First-principles data

crystal; symmetry; system; method; remark; result
Sb monomer at a close-packed step on Rh(100); -; -; r2SCAN+rVV10; "the program warned about an electronic state; the slab's magnetism may be an artefact"; relative energy of the lower-edge step site (terrace = 0) -0.213 eV
Au; Fm-3m, cubic; point defect F_i, HF and H2 partial pressures of 1 bar each, compound formation neglected; PBEsol on rescaled r2SCAN geometries; not checked against measurements; "base-10 logarithm of the solid solubility of fluorine at 100 °C in atoms per matrix atom -47.2; base-10 logarithm of the solid solubility of fluorine at 400 °C in atoms per matrix atom -28.0; base-10 logarithm of the solid solubility of fluorine at 800 °C in atoms per matrix atom -19.0"
amorphous InGaZnO_x (In/Ga/Zn molar ratio 2/1/1); -; O atom (bonded to 2 In and 2 Zn at 1.93 to 2.20 Å), quenched structure 8, no defects; HSE06 on r2SCAN geometries; "such values missed their lab check; a learned potential made the glass; the sign means little, as η is near 1"; electric quadrupole coupling constant C_Q of the O-17 nucleus -0.71 MHz
gas-phase dissociation ScCl3(OMe2) → ScCl2(OMe2) + Cl; -; -; CCSD(T)//ωB97X-D3(BJ); not checked against measurements; energy required to break the bond at T = 0 K 5.42 eV
bare Mo(110); -; one impact of a neutral 50 eV Ar atom, incident along the normal, aimed at a point 0.1 Å from the middle of the widest gap between the top atoms, on a line that passes 1.56 Å from Mo at the top and 1.72 Å from Mo at the top, slab at 0 K, depths below the host's highest atom, negative above it; r2SCAN molecular dynamics; one trajectory, not a mean; "potential energy gained by the system at time 0.8 fs -0.03 eV; potential energy gained by the system at time 5 fs 0.04 eV; potential energy gained by the system at time 9.2 fs 0.40 eV; potential energy gained by the system at time 13.4 fs 1.58 eV; potential energy gained by the system at time 17.7 fs 5.47 eV; potential energy gained by the system at time 22.4 fs 15.55 eV"
α-cristobalite SiO2(101) with 4.9 NH2 per nm²; -; reaction N-H* + SiH(NMe2)3 → N-SiH(NMe2)2* + HNMe2 (first ligand exchange), 1.63 nm² cell; RPBE//r2SCAN+rVV10; "r2SCAN+rVV10 missed its lab check on barriers; the surface is metastable, as it has a lower form"; "energy barrier relative to the adsorbed reactants 1.65 eV; transition-state energy relative to the separated reactants 2.14 eV; backward activation energy from the adsorbed product complex 1.60 eV; overall E_a (max. rise from any state to a later state, incl. desorption) 2.14 eV"
a-In-Zn-O (cation ratio In:Zn = 5:1); -; "O atom (bonded to 2 In and 2 Zn; 2.70 Å from the defect) at interstitial H (charge -1; as H on metal; nearest metals In at 1.9 Å, In at 2.0 Å, In at 2.8 Å, Zn at 3.0 Å and In at 3.2 Å)"; HSE06 on r2SCAN geometries; "such values missed their lab check; a learned potential made the glass; usually not the lowest form at this charge; includes a lasting rearrangement of the glass"; electric quadrupole coupling constant C_Q of the O-17 nucleus -1.70 MHz
a single Ti adatom on graphene under 3% of biaxial tension; -; -; GGA-PBEsol; "the same calculation in r2SCAN+rVV10 missed its lab check on barriers; a closer site of lower spin may have been missed"; minimum activation energy for surface diffusion by hopping 0.798 eV
supported W_6 cluster on bare m-WO3(001); -; no reaction with the surface; r2SCAN+rVV10; "this method missed its lab check; rests on an intact structure that is metastable against reacting with the surface; the flat form isn't level"; E(heaped or upright) − E(flat-lying) -2.38 eV
bare amorphous HfO2 substrate; -; "Cl atom (in Cl3Hf; bonded to Hf; Cl-Hf 2.35 Å) of reacted HfCl4 (split into Cl3Hf (on Hf and O) and Cl (on Hf)), surface coverage 0.84 nm⁻²"; r2SCAN ΔSCF on r2SCAN+rVV10 geometries; "not checked against measurements; one small patch, and a learned potential made the glass; other products may be lower"; "Cl 2p3/2 core-electron binding energy shift (ΔCEBE) relative to Cl bound to Hf in an isolated HfCl4 molecule -2.38 eV; Cl 2p3/2 BE shift, initial-state part (reference: Cl bonded to Hf in gas-phase HfCl4) -1.37 eV; Cl 2p3/2 core-level shift minus its initial-state part, relative to Cl bonded to Hf in gas-phase HfCl4 -1.01 eV"
Mg1 Se2 Zn1; P-4m2, tetragonal; point defect C_Mg, alloy with ordered site occupancies; r2SCAN+rVV10 with HSE06 band edges; -; "zero-phonon line energy E_ZPL for capture of an electron by the defect with charge +1 1.55 eV; structural relaxation energy after a defect of charge +1 captures an electron 1.12 eV"
vacancy-compensated Cr-doped Pca2₁ Hf0.5Zr0.5O2, Cr on 12.5% of cation sites and vacancies on 3.12% of O sites; -; stress-free, one Hf14Zr14Cr4O62 SQS, homogeneous ferroelectric reversal, oxygen shifting across the cation planes via the Pbcm phase; LDA; not checked against measurements; "energy barrier to polarisation reversal, ΔE_b 168.2 meV per formula unit; relative energy of the reversed state (initial state = 0, dopants not redistributed) 20.9 meV per formula unit; spontaneous polarization P_s (half the switched charge along c) 78.0 μC/cm²"
a single Y adatom on monolayer WSe2; -; -; r2SCAN+rVV10; -; "d_TS(ad–Se), shortest, lowest-barrier hop 2.89 Å; transition-state height above the clean surface's topmost atom, for the lowest-barrier hop 2.25 Å; Bader charge at the transition state of the lowest-barrier hop 0.84 e; adatom local spin magnetic moment, magnitude, by Hirshfeld analysis at the saddle of the minimum-barrier hop 1.76 μ_B"
InP; F-43m; Al on In's site at the In core of the 30° Shockley partial, Burgers vector 1/6⟨112⟩, line along ⟨110⟩, glide plane (111), core structure: glide set, with its core atoms paired along the line, one defect per 16.7 Å of line; r²SCAN; this method missed its lab check in Si; dislocation binding energy of the defect with charge 0, positive if attractive 0.13 eV
alpha-Al2O3; -; F_O-C_Al pair, charge +3, spin 1/2, about C1 symmetry, nucleus: Al with 5 O at 1.80 to 1.92 Å, 1.9 Å from the atom with the most spin; r2SCAN on HSE06 geometries; the isotropic part lacks core polarization; "²⁷Al isotropic hyperfine coupling constant -17.1 MHz; axial part b of the aluminum-27 hyperfine interaction (A∥ = A_iso + 2b) 0.89 MHz"
4H-SiC; -; Be_Si-B_C pair, 4H polytype, charge 0, spin 1/2, on the hexagonal site of Si and the quasi-cubic site of C, about Cs symmetry, nucleus: Si with 3 C at 1.87 to 1.90 Å and 1 B at 1.93 Å, 1.93 Å from the atom with the most spin; DD-PBE0 on HSE06 geometries; "this charge is never the stable one; probably depends on the cell's size; the isotropic part lacks core polarization"; "isotropic hyperfine interaction with the ²⁹Si nucleus 8.83 MHz; anisotropic part b of the silicon-29 hyperfine interaction (where A∥ = a + 2b) 0.28 MHz"
Hf1 O4 Zr1; Pc, monoclinic; point defect La_Zr, polar orthorhombic phase, Hf and Zr in alternate (001) planes, charge +1, spin 1, about C1 symmetry, nucleus: Hf with 7 O at 2.02 to 2.27 Å, 8.31 Å from the atom with the most spin; HSE; "a lower, rearranged state exists; the defect's images may have set the spin's place; the isotropic part lacks core polarization"; "¹⁷⁷Hf isotropic hyperfine parameter a_iso 7.89 MHz; ¹⁷⁷Hf anisotropic hyperfine parameter b (A∥ = a + 2b) 2.50 MHz"
wurtzite BeO; P63mc, hexagonal; H_i-F_O pair, charge 0, Cs symmetry, local vibrational mode: the 2nd highest of 3, a bend or wag of H across its bonds to Be and Be; r²SCAN; -; "KE(defect H)/KE(mode) 0.90; KE(defect F)/KE(mode) 0.05; polar angle θ of the displacement relative to c (defect H) 62 °"
amorphous InGaZnO_x (In/Ga/Zn molar ratio 3/2/1); -; "O atom (bonded to 1 In, 2 Ga and 1 Zn; to 1 In and 2 Ga without the defect; 3.34 Å from the defect) at an O vacancy (charge +2; the missing O was bonded to 1 In, 1 Ga and 1 Zn; nearest metals Ga at 2.1 Å, Zn at 2.1 Å, In at 2.2 Å, Ga at 3.1 Å and Ga at 3.3 Å)"; HSE06 on r2SCAN geometries; "such values missed their lab check; a learned potential made the glass"; electric quadrupole coupling constant C_Q of the O-17 nucleus 2.37 MHz
homogeneous gas reaction in which MoH2(O)Cl2 and AlH3 swap ligands to yield MoH3(O)Cl and AlH2Cl; -; -; collision theory for hard spheres 5 Å across; "not checked against measurements; no saddle was found, and the real rate may be far lower; the pair may lose H2 instead; one step's saddle wasn't found in DFT; the pair may be trapped as a complex"; "decadic logarithm of an upper limit on the reaction rate constant in cm³ per molecule per second at 100 °C in the high-pressure limit -9.4; decadic logarithm of an upper limit on the reaction rate constant in cm³ per molecule per second at 200 °C in the high-pressure limit -9.3; decadic logarithm of an upper limit on the reaction rate constant in cm³ per molecule per second at 300 °C in the high-pressure limit -9.3; decadic logarithm of an upper limit on the reaction rate constant in cm³ per molecule per second at 400 °C in the high-pressure limit -9.2"
a-In-Zn-O (cation ratio In:Zn = 2:1); -; "Zn atom (bonded to 4 O; 3.48 Å from the defect) at interstitial H (charge -1; as H on metal; nearest metals In at 1.8 Å, In at 1.9 Å, Zn at 2.6 Å, In at 3.2 Å and Zn at 3.5 Å)"; LAK on r2SCAN geometries; "such values missed their lab check; a learned potential made the glass; usually not the lowest form at this charge"; ⁶⁷Zn quadrupolar coupling constant C_Q -13.2 MHz
reactant complex of the gas-phase reaction Ru(cymene) + C6H5OH → RuH(OC6H5)(cymene); -; "triplet; second reactant: a molecular model of a phenolic hydroxyl; surface modeled: an oxidised carbon mask, or a resist; cymene: p-cymene"; ωB97X-D3(BJ); -; "d(H–O) for the bond broken by the reaction 0.97 Å; H-O Mayer bond order (bond broken by the reaction) 0.95; Ru–H separation for the bond created by the reaction 3.33 Å; Mayer bond order of the new Ru–H bond made by the reaction 0.00; Ru–O separation for the bond created by the reaction 3.11 Å; Mayer bond order of the new Ru–O bond made by the reaction 0.00"
amorphous InGaZnO_x (In/Ga/Zn molar ratio 1/1/2); -; "In atom (neighbours O at 2.07, 2.11, 2.19 and 2.26 Å; H at 1.80 and 2.44 Å; nearest metal Zn at 3.07 Å; 1.8 Å from the defect) at an O vacancy holding two H (charge 0; as two H on metals; the missing O was bonded to 1 In, 1 Ga and 2 Zn; nearest metals In at 2.1 Å, Zn at 2.1 Å, Zn at 2.1 Å, Ga at 2.5 Å and Zn at 3.4 Å)"; r2SCAN ΔSCF; "not checked against measurements; a learned potential made the glass"; ΔE_B(In 3d) with respect to the pristine-film In average 0.12 eV
gaseous SnCl2(NHMe2); -; name: dichloro(dimethylamine)tin; G0W0@ωB97X-D3(BJ)//ωB97X-D3(BJ); not checked against measurements; "ionisation energy of occupied level 2, counted from the highest, degenerate levels grouped 10.5 eV; ionisation energy of occupied level 3, counted from the highest, degenerate levels grouped 10.8 eV; ionisation energy of occupied level 4, counted from the highest, degenerate levels grouped 10.9 eV; ionisation energy of occupied level 5, counted from the highest, degenerate levels grouped 11.4 eV; ionisation energy of occupied level 6, counted from the highest, degenerate levels grouped 11.9 eV; ionisation energy of occupied level 7, counted from the highest, degenerate levels grouped 12.0 eV"
aqueous conversion of [Sb(C2H4NO2)2(OH)(H2O)] (distorted pentagonal pyramidal, singlet, ligand bound by 2 amine N and 2 carboxyl O) to [Sb(C2H4NO2)2(OH)] (square pyramidal, singlet, ligand bound by 2 amine N and 2 carboxyl O); -; "balanced by liquid water; ligand, in any protonation state: glycinate"; PBE0-D3(BJ)/SMD//B3LYP-D4 with no outer waters; not checked against measurements; standard Gibbs energy change (ΔG°, 25 °C) -7.9 kJ/mol
surface reaction SiHCl3* → SiHCl2* + Cl* over Si-terminated CoSi2(111) with a preadsorbed cyclopentadienyl density of 4.0 per nm²; -; cell cross-section 1.49 nm^2; harmonic transition-state theory on RPBE//rev-vdW-DF2; "the layer has a lower arrangement that the search missed; the barrier may be too low, as DFT didn't follow the whole path; the reactant is unbound in this method, so this means little"; "log10 k_fwd (s⁻¹) at 200 °C -11.3; log10 k_fwd (s⁻¹) at 300 °C -7.1; log10 k_fwd (s⁻¹) at 400 °C -4.1"
free-standing (110) thin film of cubic zinc blende GaN (space group F-43m), 10 cation layers thick; -; 4.5 × 4.5 × 4.5 Å cell setting, 2×2 lateral supercell, uptake of 3 HF per 57 Å² of each surface; r2SCAN on r2SCAN+rVV10 geometries; not checked against measurements; "surface formation energy (mean of both faces, relative to the crystal and free HF at 0 K) -0.16 J/m²; formation energy from bulk wurtzite (P63mc) and free HF molecules at 0 K -14.7 meV per cation; energy of the crystal that it was cut from relative to the bulk wurtzite (P63mc) phase 13.8 meV per cation; energy of adsorption on the initially bare film, per HF (negative when energetically favoured) -2.609 eV"
clean ZrN(100); -; ordered monolayer of the thiol C12H26S (R-SH → RS* + ½ H2, R = dodecyl), 4.77 molecules/nm², 1 per cell; rev-vdW-DF2; "this kind of calculation missed its lab check; such tilts were far too large"; inclination of the molecular tails to the surface normal 28 °
hydroxylated wz-ZnO(0001) (5.6 μ-OH nm⁻²); -; "surface O atom (bonded to H and Zn, and to Ga of the adsorbate; donating an H bond to O; 0.6 Å above the adsorbate-free surface's top heavy atom; one of 2 alike) beside reacted GaEt3 (split into C4H10Ga (on O) and C2H5 (on Zn)), surface coverage 0.92 nm⁻²"; r2SCAN ΔSCF on r2SCAN+rVV10 geometries; "its lab check passed, but had no case like this; the slab has an unscreened polarization field; other products may be lower"; final-state contribution to the O 1s core-level shift relative to the substrate peak 1.15 eV
ferroelectric Pca2_1 ZrO2(001) film sandwiched between Ti-terminated TiN(111) electrodes under short-circuit conditions; -; 8 cation planes thick, rock-salt TiN strained to fit the film, abrupt single-domain model, polarization counted from cubic fluorite, with 1/2 H added for each outermost cation at its top interface, polarized away from the top interface, at the interface that the polarization points away from; r2SCAN+rVV10; not checked against measurements; "number of contacts per unit area between film Zr and electrode Ti atoms 22.5 per nm²; minimum distance between Zr in the film and Ti in the electrode 2.81 Å; mean contact distance between the film's zirconium and the electrode's titanium atoms 3.39 Å"
B2 Ta1; P6/mmm, hexagonal; vacancy-mediated migration of In, substituting for Ta, as a complex with a vacant Ta site; optB86b-vdW on r2SCAN geometries; not checked against measurements; vacancy–solute binding energy, positive for attraction 0.18 eV
B-Nb2O5; C2/c, monoclinic; point defect Br_O, 4e site, 2-fold Nb coordination, ⟨d⟩ = 1.93 Å; r2SCAN with HSE06 band edges; this method missed its lab check on levels; "zero-phonon line energy E_ZPL for capture of an electron by the defect with charge +2 3.14 eV; structural relaxation energy after a defect of charge +2 captures an electron 0.78 eV; mean energy of the phonons coupled to electron capture by a center of charge +2 54 meV; Huang–Rhys factor (lower bound) for electron capture in the +2 charge state 14.4; classical energy barrier to non-radiative electron capture by the defect in charge state +2 1.78 eV; luminescence band width at 300 K for capture of an electron by the defect with charge +2 0.55 eV"